FeRuO₄ (space group P2₁/c, No. 14) / DFT (r2SCAN) / computed min. direct gap: 0.38 eV
RaCa₂Bi₂ (space group Pnma, No. 62) / hybrid DFT (HSE06) / computed min. direct gap: 1.26 eV
RbAlF4 (space group P4/mmm) / hybrid DFT (HSE06) / computed min. direct gap: 9.71 eV / D_calc: 3.65 g cm⁻³ / energy above the lowest-energy combination of other phases: -11 meV per atom
CrSi₂ (space group Fddd, No. 70) / DFT (r2SCAN) / computed min. direct gap: 0.58 eV [experimental value: CrSi2 (P6222): smallest direct gap = 0.67 eV (optical absorption)]
Cu(OH)F (space group P21/c) / r2SCANh / computed min. direct gap: 2.86 eV / D_calc: 4.61 g cm⁻³
Cs₂NaPdCl₆ (space group I4/mmm, No. 139) / hybrid DFT (HSE06) / computed min. direct gap: 1.45 eV
Na₄Sn₃S₈ (space group P4̄, No. 81) / hybrid DFT (HSE06) / computed min. direct gap: 2.99 eV
ThTi₂O₆ (space group C2/m, No. 12) / DFT (r2SCAN) / computed min. direct gap: 3.70 eV
Ir₂TeI₄ (space group Cm, No. 8) / hybrid DFT (HSE06) / computed min. direct gap: 1.87 eV
stannite-type Cu₂CdSiTe₄ / HSEsol / computed min. direct gap: 1.34 eV / computed Eg (with SOC): 1.10 eV / D_calc: 5.93 g cm⁻³ / energy above the lowest-energy combination of other phases: -13 meV per atom [experimental value: density = 5.8811 g/cm³ (tetragonal, calculated from X-ray cell)]
Ba₂SnTe₃ (space group Imm2, No. 44) / hybrid DFT (HSE06) / computed min. direct gap: 1.44 eV
NbI3F2 (space group P21/m) / hybrid DFT (HSE06) / computed min. direct gap: 1.61 eV